First-principles data

C (carbon) (#227), Wᵢ, uncharged
functional: HSE06
remark: from a small supercell, whose images affect the defect strongly
on-site force constant of W along the softest direction: 67.5 eV/Å²
W self-force constant in the principal direction of intermediate stiffness: 77.6 eV/Å²
W self-force constant along the stiffest principal axis: 88.8 eV/Å²